r²SCAN gives boron solute at the Σ11[1-10](113) symmetrical tilt grain boundary in face-centered cubic rhodium (one impurity atom per 0.84 nm²) (remark: not checked against measurements) an E(solute at its most stable site on either fracture surface) − E(solute on an interstitial site in bulk Rh) of -0.96 eV.

r²SCAN predicts that C segregant at the coincidence interface between Rh(111) and β-Si<sub>3</sub>N<sub>4</sub>(0001) (Γ = 1/1.56 atoms/nm², 25:3 interface supercell, twisted by 30°, Si<sub>3</sub>N<sub>4</sub> lattice strained 2% and 2%) (remark: not checked against measurements; an idealized interface, with no sites tried inside the Si3N4; the host has moments that may be an artifact; includes a transfer of charge that parted faces wouldn't have) has an E<sub>seg</sub>,FS (interstitial site in bulk Rh, solute on the Si<sub>3</sub>N<sub>4</sub> fracture surface, negative if favourable) of 0.41 eV.

r²SCAN predicts that H dopant at the coincident-lattice interphase boundary between Rh(111) and body-centred cubic Ta(110) (one solute per 0.75 nm² of interface, lattice-matched at 6:5 surface cells with a 19.5° twist, mismatch strain of -0.4% and -2.4% taken up by Ta) (remark: not checked against measurements; an idealized interface, with no sites tried inside the Ta; the host has moments that may be an artifact; the conductor would break within itself first) has a fracture-surface segregation energy of an interstitial solute relative to bulk Rh, solute on the Rh side (negative if bound) of -0.86 eV.

r²SCAN predicts that N at the Rh(111)/3C-SiC(111) coincidence interface with Si-terminated SiC (Γ = 1/0.75 atoms/nm², 4:3 interface supercell, twisted by 30°, SiC lattice strained 0.7% and 0.7%) (remark: not checked against measurements; an idealized interface, with no sites tried inside the SiC; the conductor would break within itself first; includes a transfer of charge that parted faces wouldn't have) has an E<sub>seg</sub>,FS (interstitial site in bulk Rh, solute on the SiC fracture surface, negative if favourable) of -2.86 eV.